Simulation summary

1. dissociation of adsorbed CH<sub>3</sub>CH(CH<sub>3</sub>)OH into adsorbed CH<sub>3</sub>CH(CH<sub>2</sub>)OH and H on Ru(0001): harmonic transition-state theory on optB88-vdW//rev-vdW-DF2 (remark: the same calculation in rev-vdW-DF2 missed its lab check on barriers) log10 k<sub>f</sub>(200 °C) in s⁻¹ 6.0, log10 k<sub>f</sub>(300 °C) in s⁻¹ 7.1, log10 k<sub>f</sub>(400 °C) in s⁻¹ 7.9, log10 of the backward rate constant in site⁻¹ s⁻¹ at 300 °C and unit coverages 6.3, log10 of the reactive uptake coefficient per gas-surface collision at T = 300 °C -1.3